Compound; Space group; Case; Functional; Remark; Result
alpha-tellurium(IV) oxide; -; vacant oxygen site; DD-RSH-CAM; further charges may be stable; "(0/2+) level relative to the valence band maximum 2.28 eV; (0/2+) level's depth below the conduction band minimum 2.66 eV"
Bi2O10Te2W; C2/c, monoclinic; fluorine on the oxygen site, 8f site at (0.22, -0.0, 0.45); r²SCAN+rVV10 with HSE06 band edges; -; "E_ZPL (hole capture, initial charge -1) 2.40 eV; relaxation energy for hole capture in charge state -1 0.98 eV; emission maximum assuming radiative hole capture by a center of charge -1 1.42 eV; emission bandwidth at 300 K for hole capture by a center of charge -1 0.59 eV"
BaSb2B4O12; C2/c; (010) surface, ending in 2 O over Ba (out of BaB2), 2 B (out of BaB2), 2 O and 2 O; r2SCAN meta-GGA; -; O surface-atom displacement along the outward normal, referenced to the slab center -0.03 Å
rhombohedral germanium monotelluride; -; interstitial oxygen, defect formation energy minimized over growth conditions; r²SCAN+rVV10 with HSE06 band edges; further charges may be stable; "defect formation energy of the 0 charge state for E_F at the valence band edge 1.99 eV; defect formation energy of the -2 charge state for E_F at the valence band edge 2.12 eV"
wurtzite ZnO; P63mc; Ag on Zn's site next to In on Zn's site; r2SCAN meta-GGA; -; (0/+) level relative to the valence band maximum 0.15 eV
Co4Pt5; I4/mmm, tetragonal; (100) slab, terminated by half a plane of Co2Pt, with Co2Pt beneath; r2SCAN meta-GGA; -; WF 4.57 eV
Na2O2Pd; Immm, orthorhombic; oxygen interstitial; HSE06 hybrid DFT; further charges may be stable; "(-/0) level relative to the valence band maximum 1.37 eV; (-/0) level's depth below the conduction band minimum 1.74 eV"
W0.75Zr0.25S2; R3m, rhombohedral; random alloy; r²SCAN+rVV10; -; V/N 19.0 Å3/atom
monoclinic gallia; -; oxygen interstitial neighboring sulfur on the oxygen site; r2SCAN meta-GGA; -; "E_b for S(O)^{0} + O(i)^{0} → (S(O)-O(i))^{0} (positive = bound) 1.49 eV; E_b for S(O)^{0} + O(i)^{2-} → (S(O)-O(i))^{2-} (positive = bound) -0.21 eV"
Ag2HgS2SnTe2; C2, monoclinic; aluminum on the tin site, defect formation energy minimized over growth conditions; r²SCAN+rVV10 with HSE06 band edges; -; "defect formation energy of the 0 charge state for E_F at the valence band edge 1.09 eV; defect formation energy of the -1 charge state for E_F at the valence band edge 1.21 eV"
α-quartz SiO2; P3221; C on O's site next to Ga on Si's site; HSE06 hybrid DFT; C_O–Ga_Si can rearrange into a lower defect; E_b for neutral defects (positive = bound) 2.94 eV
BaCu2GeS4; P3121; (10-10) surface, ending in S over Cu, S and BaGe, from the bulk band edges; HSE06 hybrid DFT; -; E_vac − E_CBM 2.91 eV
AgAlSiSe4; I-4; P on Si's site; r²SCAN+rVV10 with HSE06 band edges; -; "E_ZPL (hole capture, initial charge 0) 1.56 eV; relaxation energy for hole capture in charge state 0 0.44 eV; avg. phonon energy (h⁺ capture at q = 0) 25 meV; lower-bound estimate of the Huang–Rhys parameter S for hole trapping in charge state 0 17.5; ΔE_b (classical, nonradiative hole capture, q = 0) 0.73 eV; emission maximum assuming radiative hole capture by a center of charge 0 1.12 eV"
Ti3Rh2In3; P-62m; (10-10) surface, ending in half a plane of TiIn over In; r2SCAN meta-GGA; -; azimuthally averaged tensile surface stress 1.5 N/m
barylite-1O (BaBe2O7Si2); -; silicon antisite on the beryllium site, defect formation energy minimized over growth conditions; r²SCAN with HSE06 band edges; further charges may be stable; "defect formation energy of the +2 charge state for E_F at the valence band edge -7.20 eV; defect formation energy of the +1 charge state for E_F at the valence band edge -1.51 eV; defect formation energy of the 0 charge state for E_F at the valence band edge 3.23 eV; defect formation energy of the -1 charge state for E_F at the valence band edge 9.92 eV; defect formation energy of the -2 charge state for E_F at the valence band edge 16.43 eV"
Bi2Se2S; R3m; Se on S's site; r²SCAN+rVV10 with HSE06 band edges; "further charges may be stable; Its formation energy is below zero at every Fermi level, so either the crystal takes up this defect in bulk, or a competing phase that would limit it isn't listed"; "(0/4+) level relative to the valence band maximum 0.03 eV; (0/4+) level's depth below the conduction band minimum 1.08 eV"
SrTiO3; R-3c; Ti on Sr's site; r²SCAN with HSE06 band edges; "further charges may be stable; By its imaginary polar vibration the perfect crystal would distort at 0 K, and these numbers are for the undistorted form"; emission bandwidth at 300 K for hole capture by a center of charge +1 0.60 eV
3R-copper indium oxide; -; indium interstitial; r²SCAN with HSE06 band edges; further charges may be stable; "number of unpaired electrons in the +2 charge state 1; number of unpaired electrons in the +1 charge state 0.00"
Cu3Se2Te2V; Cmm2, orthorhombic; (110) slab, terminated by half a plane of Cu, with Te beneath, from the bulk band edges; r2SCAN meta-GGA; -; ionization energy 4.32 eV
Heusler ScCu2Ga; Fm-3m; neutral Cu vacancy, Cu-rich; r2SCAN meta-GGA; -; "unrelaxed defect formation energy 0.61 eV; ΔM_tot 0.0 Bohr magnetons"
CuEuIn4; Cmcm, orthorhombic; (010) slab, terminated by half a plane of In, with In beneath; r2SCAN meta-GGA; -; "mean E_surf 0.71 J/m2; average tensile surface stress (τ_11 + τ_22)/2 0.9 N/m"
Ga4Sb2SeSn; I-42m, tetragonal; antimony antisite on the selenium site, defect formation energy minimized over growth conditions; r²SCAN+rVV10 with HSE06 band edges; -; "defect formation energy of the 0 charge state for E_F at the valence band edge 0.23 eV; defect formation energy of the -1 charge state for E_F at the valence band edge 0.25 eV"
Ba0.25Sr0.75MoO4; I41/a; random alloy; r2SCAN meta-GGA; -; "alloy formation energy relative to the end members 5.3 meV atom⁻¹; ΔH_mix/[x(1 − x)] 0.169 eV per shared site; density 4.75 g/cc; excess volume relative to Vegard's law 0.1 %"
type-I clathrate Ba4Si23; -; dilute As solute; r2SCAN meta-GGA; "it replaces Ba; with a chemical potential of -1.37 eV for the replaced atom"; enthalpy of solution from the pure element -0.67 eV
BiS2; P21; (101) surface, ending in S over Bi, from the bulk band edges; HSE06 hybrid DFT; -; ionization energy 5.63 eV
Bi2SeSI2; Pm; -; HSE06 hybrid DFT; -; calculated E_g (monolayer) 2.30 eV
NiSe4Te; C2/m, monoclinic; -; r²SCAN+rVV10; -; N(E_F) with SOC 0.46 per eV per atom
stannous hydrogen phosphate; P2_1/c, monoclinic; carbon on the oxygen site, Wyck. 4e, frac. coords [0.49, 0.08, 0.77]; r²SCAN+rVV10 with HSE06 band edges; further charges may be stable; "(2-/-) level relative to the valence band maximum 1.92 eV; (2-/-) level's depth below the conduction band minimum 2.53 eV"
YFe2O4; R-3m; (01-15) surface, ending in Fe over O, O and Y; r2SCAN meta-GGA; -; azimuthally averaged tensile surface stress 1.8 N/m
Al7N8Y; Cm, monoclinic; magnesium on the aluminum site, position 2a, x/a = 0.1, y/b = 0, z/c = 0.67; HSE06 hybrid DFT; -; "(-/0) level relative to the valence band maximum 0.75 eV; (-/0) level's depth below the conduction band minimum 3.77 eV"
Cl2NpS2; C2/m, monoclinic; -; HSE06 hybrid DFT; -; calculated E_g (monolayer) 2.21 eV
β-tin(II) sulfide; Cmcm, orthorhombic; lithium on the tin site; DD-RSH-CAM; By its imaginary polar vibration the perfect crystal would distort at 0 K, and these numbers are for the undistorted form; "(-/0) level relative to the valence band maximum 0.00 eV; (-/0) level's depth below the conduction band minimum 0.42 eV"